Computed values

Calculations on a random atom in amorphous In-Ga-Zn oxide (In:Ga:Zn = 1:4:1) (defect-free) with HSE06 ΔSCF on r2SCAN geometries (remark: not checked against measurements; a learned potential made the glass) yield a core-level Ga 2p binding-energy shift (relative to its element's mean in the defect-free film, mean over 16 sites) of -0.01 eV, a core-level Ga 2p binding-energy shift (relative to its element's mean in the defect-free film, lowest of 16 sites) of -0.37 eV, a core-level Ga 2p binding-energy shift (relative to its element's mean in the defect-free film, highest of 16 sites) of 0.38 eV, a scatter (1σ) of the core-level Ga 2p binding-energy shift (over 16 sites) of 0.20 eV, a core-level In 3d binding-energy shift (relative to its element's mean in the defect-free film, mean over 16 sites) of -0.07 eV and a core-level In 3d binding-energy shift (relative to its element's mean in the defect-free film, lowest of 16 sites) of -0.52 eV.